When Cu substituting for one Si atom at a depth of 3.0 Å in Co/Si-terminated CoSi(100) is calculated with RPBE on rescaled rev-vdW-DF2 geometries (remark: the same calculation in rev-vdW-DF2 missed its lab check on pure metals), the energy change on moving the impurity to this site from an equivalent site 4.4 Å below the surface is 0.02 eV. When the reaction Si-O + H2 → Si-H + H-O of one molecule with one Si-O bond in a-HfSiO4 (attack on Si with 4 O ligands, at one bond of length 1.59 Å selected for a low TS, leaving O attached to 1 Si and 1 Hf at 103° relative to the bond) is calculated with r2SCAN+rVV10 (remark: a learned potential made the glass), the ZPE correction to the energy of the reactant complex (relative to the isolated molecule and pristine glass) is 0.10 eV. When gaseous AlCl(PH3)⁺ (doublet, cation of: chloro(phosphine)aluminium) is calculated with ωB97X-D3(BJ), the r(Al-Cl) is 2.057 Å, the r(Al-P) is 2.476 Å and the Cl–Al–P angle is 102 deg. When H_i near the interface of Al0.25Ga0.75N grown pseudomorphically on GaN(0001) (5.2 Å into the Al0.25Ga0.75N from interface 2, the N face, (000-1), of GaN against Al0.25Ga0.75N, bonded to 1 Ga + 1 N at charge +1, bonded to 3 Ga at charge -1) is calculated with HSE (remark: one site in one model; a metastable level; this method missed its lab check), the thermodynamic charge-state transition energy (0/-1) from the valence band top of GaN is 1.87 eV, the conduction band minimum of GaN minus the (0/-1) charge transition level is 1.34 eV, the thermodynamic charge-state transition energy (0/-1) from the valence band top of Al0.25Ga0.75N is 2.13 eV and the conduction band minimum of Al0.25Ga0.75N minus the (0/-1) charge transition level is 1.58 eV. When AlMe2Cl adsorbed on amorphous HfO2 with 6.7 F per nm² (molecular adsorption, coverage 0.84 nm⁻²) is calculated with RPBE-D3//r2SCAN+rVV10 (remark: not checked against measurements; one small patch, and a learned potential made the glass; counts from the monomer, though the vapour can be largely dimers; the surface is metastable, as it has a lower form), the E_slab+ads − E_slab − E_ads,free is -1.61 eV. We ran HSE06 ΔSCF on r2SCAN+rVV10 geometries on a C atom (bonded to 3 H and O) of intact adsorbed MeOH on hydroxylated wurtzite ZnO(0001) (5.6 bridging OH/nm²) (surface concentration Γ = 0.92 nm⁻²) (remark: not checked against measurements; the slab has an unscreened polarization field; a bond of the surface opens) and found that its shift in carbon 1s binding energy from that of C bonded to 3 H and O in methanol vapor is -2.18 eV. We ran DFT-LDA on wurtzite AlN with Zn on 16.7% of the cation sites and Hf on 16.7% of the cation sites (stress-free, one quasi-random Al32Zn8Hf8N48 cell, single domain) (remark: not checked against measurements) and found that its e33 is 2.32 C m⁻², its e31 is -0.72 C m⁻², its e15 is -0.34 C m⁻² and its effective thin-film piezoelectric coefficient e31,f is -1.90 C m⁻². When substitutional Y on the In site in bixbyite diindium trioxide [Ia-3] (charge +1, spin 1/2, on the In site with 6 O at a mean 2.19 Å, about C2 symmetry, nucleus: In with 5 O at 2.10 to 2.20 Å, 2.53 Å from the atom with the most spin, mean of 2 alike) is calculated with r2SCAN on HSE06 geometries, the quadrupolar coupling constant CQ of ¹¹⁵In is -117 MHz and the integrated spin magnetization in the atom's Voronoi volume is -0.003 electrons. We ran ωB97M-V//ωB97X-D3(BJ) on gaseous BCl3(NHMe2) (name: trichloro(dimethylamine)boron) and found that its Cl 3p component of the MO emptied upon vertical ionization is 99 % and its r_rms (ionized orbital, vertical ionization) is 2.1 Å. We ran harmonic transition-state theory on optB88-vdW//rev-vdW-DF2 on the reaction of adsorbed cyclo[CCCH2CHCCHCHCH2] with adsorbed O to adsorbed cyclo[CCCH2CHCCCHCH2] and OH on Rh(211) (remark: the same calculation in rev-vdW-DF2 missed its lab check on barriers) and found that its lg(kf/s⁻¹) at 200 °C, site-normalised, unit coverages is 0.4, its lg(kf/s⁻¹) at 300 °C, site-normalised, unit coverages is 2.6, its lg(kf/s⁻¹) at 400 °C, site-normalised, unit coverages is 4.2 and its log10 of the reverse rate constant in s⁻¹ at 300 °C, per site at unit coverages is -1.1. When gaseous MoCl4 (name: molybdenum tetrachloride) is calculated with ωB97M-V//ωB97X-D3(BJ) (remark: the singlet is spin-contaminated, so the true gap is probably about twice this), the ΔE_elec(singlet − triplet) is 0.32 eV. When hexagonal tantalum(III) nitride [P-6m2] (WC-type phase, hydrostatic tensile preload held at 2 GPa, fully relaxed shear on the (0001) plane in the [1-100] direction, stress and strain zeroed after preloading) is calculated with RPBE, the true (Cauchy) shear stress when sheared by 1.4% is 3.05 GPa, the true (Cauchy) shear stress when sheared by 3.5% is 7.56 GPa, the true (Cauchy) shear stress when sheared by 7% is 14.7 GPa, the true (Cauchy) shear stress when sheared by 10.5% is 20.6 GPa, the true (Cauchy) shear stress when sheared by 12.2% is 22.7 GPa and the true (Cauchy) shear stress when sheared by 14% is 23.9 GPa.